PBEsol gives Ca2W2N5 [C2/m] (+1.5% shear strain between [010] and [001]) a near-Fermi-level density of states (DOS, window half-width ≈ 0.2 eV) of 0.191 states/eV per atom, an E(ε) − E(0) of 0.576 meV per atom and a shear stress component of 0.847 GPa.
HSE06 predicts that Co2Ag2Ir3 [Cm] (-0.8% biaxial strain in the (001) plane) (remark: doubtful: it relaxed to a cell whose proportions differ from the given one's by over 8%) has a near-Fermi-level density of states (DOS, window half-width ≈ 0.2 eV) of 0.317 states/eV per atom, a spin polarization near E_F of -2.81 %, a maximum atom-resolved spin moment of 2.341 μB, an E(ε) − E(0) of 1.628 meV per atom and a half-trace of the in-plane stress tensor (compression negative) of -2.265 GPa.
PBEsol predicts that Ti3NbCu2 [P4/mmm] (-1.2% biaxial strain in the (100) plane) has a near-Fermi-level density of states (DOS, window half-width ≈ 0.2 eV) of 1.450 states/eV per atom and a half-trace of the in-plane stress tensor (compression negative) of -0.305 GPa.
LDA gives LaCo2Zn2 [I4/mmm] (on the lattice of LaPt2Zn2) a near-Fermi-level density of states (DOS, window half-width ≈ 0.2 eV) of 1.314 states/eV per atom, a spin polarization near E_F of -55.62 % and a maximum atom-resolved spin moment of 1.002 μB.
LDA gives TaWMo2C4 [P3m1] a near-Fermi-level density of states (DOS, window half-width ≈ 0.2 eV) of 0.349 states/eV per atom.
HISS+SOC predicts that La2Cu2AlGa5 [Amm2] (+2.4% uniaxial strain along [001], other dimensions held) has a near-Fermi-level density of states (DOS, window half-width ≈ 0.2 eV) of 0.276 states/eV per atom.
optB88-vdW predicts that tantalum diselenide [R-3m] (-0.8% biaxial strain in the (0001) plane) has a near-Fermi-level density of states (DOS, window half-width ≈ 0.2 eV) of 0.549 states/eV per atom and a Fermi velocity averaged over the Fermi surface of 4.917 10⁵ m/s.
r2SCAN gives ZnPd3 [P63/mmc] (on the lattice of MnPd3) a near-Fermi-level density of states (DOS, window half-width ≈ 0.2 eV) of 0.970 states/eV per atom, a C11 of 154.1 GPa, a C12 of 170.0 GPa, a C13 of 112.6 GPa, a C33 of 227.2 GPa and a C44 of 15.75 GPa.